Within DD-PBE0, GdZnAsO in P4/nmm, no. 129 is found to have a calculated maximum gap around the Fermi energy of 1.397 eV, a calculated energy gap between occupied and unoccupied states of 1.397 eV and a maximum atom-resolved spin moment of 6.884 μB. Within WC, the (010) facet of bismuth tantalum oxide (BiTaO4) in Cm, no. 8 (5.9 Å film) (remark: doubtful: it includes the strain energy of another functional's geometry) is found to have a surface energy per unit area of 0.60 J/m^2. Within LDA, MnNiCu2 intermetallic in I4/mmm, no. 139 is found to have a magnetic moment of 0.99 μ_B/atom. A (11-20)-cut slab of nickel fluoride (NiF3) (about 10 Å thick) was studied in r2SCAN, where its ionization energy equals 8.79 eV. A Si_{As} center (site 2 of 2) in B5P2As2Sb in R3m, no. 160 (1 in 6) was studied in r2SCAN, where its energy of substitution equals 0.69 eV. The (10-10) surface of Sc2Co3Si in P63/mmc (4.3 Å film) was studied in r2SCAN, where its electronic DOS in a window of about ±0.2 eV centered on the Fermi energy equals 0.748 states/eV per atom and its maximum atom-resolved spin moment equals 1.797 μB. A Sb_{Ta} center in hexagonal Ta2N in P-31m, no. 162 (1 in 18) was studied in r2SCAN, where its energy of substitution equals 4.43 eV. Within r2SCAN, SrGeSe3 in C2/m, no. 12 is found to have an electron effective mass of 0.25 m0. The (010) facet of sodium gold cobalt oxide (Na2AuCoO4) in Amm2, no. 38 (7.2 Å film) was studied in HISS (remark: not the ground state), where its electron affinity equals 2.72 eV. Ti2Cu3Al intermetallic in P63/mmc, no. 194 was studied in HSE06, where its electronic DOS in a window of about ±0.4 eV centered on the Fermi energy equals 0.403 states/eV per atom, its spin polarisation near the Fermi level equals -3.06 % and its maximum atom-resolved spin moment equals 1.373 μB. Within r2SCAN+rVV10, a Te_{Si} center in FeSi-type RuSi in P213, no. 198 (1 in 16) is found to have a calculated energy gap between occupied and unoccupied states of 0.000 eV. A Ta_{Nb} center in hafnium niobium carbide (HfNb2C3) in P-3m1, no. 164 (1 in 8) was studied in v2-sregTM, where its electronic DOS in a window of about ±0.4 eV centered on the Fermi energy equals 0.301 states/eV per atom. The (001) facet of potassium copper sulfide (KCuS) in Pnma, no. 62 (6.2 Å film) was studied in PBEsol, where its surface energy per unit area equals 0.19 J/m^2. Within rev-vdW-DF2, P substituting for S in MoSTe in P-6m2 (1 in 8) (remark: doubtful) is found to have a net magnetic moment of the simulation cell (spin only) of 0.246 μB and a maximum atom-resolved spin moment of 0.027 μB. Within PET-OMAD-S+D3(BJ) (machine-learned potential), gallium sulfide (GaS2) in P-1, no. 2 (remark: doubtful: it relaxed to a cell whose proportions differ from the given one's by over 8%) is found to have a volume per atom of 20.0 Å³/atom. In4N3As in Cm was studied in HSE06, where its electronic DOS in a window of about ±0.4 eV centered on the Fermi energy equals 0.061 states/eV per atom. Within N12, a V_{Ba} (q = 0) center in Ba2MgCu2 intermetallic in P4/mbm, no. 127 (40-atom cell) is found to have an electronic DOS in a window of about ±0.4 eV centered on the Fermi energy of 0.650 states/eV per atom. The (010) surface of FrPbSb in C2/m (9.2 Å film) was studied in PBEsol, where its electronic DOS in a window of about ±0.2 eV centered on the Fermi energy equals 0.192 states/eV per atom. A (111)-cut slab of YbPb3 intermetallic (about 8 Å thick) was studied in HSE06, where its calculated electronic band gap equals 0.00 eV. Within HSE06, CaMg3Nb2N6 in P1 is found to have an electron effective mass of 0.61 m0. Within HSE06, a Ni_{Ir} center in IrRh7 intermetallic in Fm-3m, no. 225 (1 in 4) (remark: doubtful: it includes the strain energy of another functional's geometry) is found to have an energy of substitution of 0.31 eV. ruthenium tantalum vanadium oxide (Ru2TaVO8) in Imm2, no. 44 was studied in MACE-MPA-0 (machine-learned potential), where its θD from the mean sound velocity equals 499.8 K. Within r2SCAN, a V_{S} (q = 0) center (site 1 of 2) in titanium sulfide (TiS2) in I4/m, no. 87 (36-atom cell) (remark: doubtful: the moment doesn't fit the electron count, so bands are partly filled on this k-mesh) is found to have a net magnetic moment of the simulation cell (spin only) of 0.667 μB and a maximum atom-resolved spin moment of 0.413 μB. Within r2SCAN, Co substituting for Cr (site 1 of 2) in Cr3C2 in Cmcm (1 in 18) is found to have an energy of substitution of 0.65 eV. A sheet of ZrSnS4 in C2/c (1 layer) was studied in LDA, where its electron affinity equals 5.98 eV. A (100)-cut slab of Pd2AuIn2 intermetallic (about 11 Å thick (on the ordered crystal's own axes)) was studied in PBEsol, where its electronic DOS in a window of about ±0.2 eV centered on the Fermi energy equals 0.371 states/eV per atom. A N_{B} center (7-fold site) in nickel boride (NiB4) in R-3m, no. 166 (1 in 52) was studied in r2SCAN, where its electronic DOS in a window of about ±0.4 eV centered on the Fermi energy equals 0.157 states/eV per atom. The (110) facet of zirconium titanium niobium nitride (Zr2TiNbN4) in P4mm, no. 99 (6.7 Å film) was studied in r2SCAN+SOC, where its work function Φ equals 2.36 eV. The (110) facet of ordered W1.5Mo0.5Cr in P4/mmm, no. 123 (4.3 Å film) was studied in HSE06, where its work function Φ equals 4.73 eV. A V_{N} (q = 0) center in a sheet of GaBNP (32-atom cell) was studied in PBEsol+D3, where its calculated maximum gap around the Fermi energy equals 1.417 eV and its calculated energy gap between occupied and unoccupied states equals 0.113 eV. A Ga_{Co} center (site 1 of 2) in Sc4FeCo3 intermetallic in I4/mmm, no. 139 (1 in 12) was studied in PBEsol, where its energy of substitution equals -0.34 eV. Within PET-OMat-S (machine-learned potential), La3Au3Al4Ga2 in Cm is found to have a volume per atom of 22.6 Å³/atom.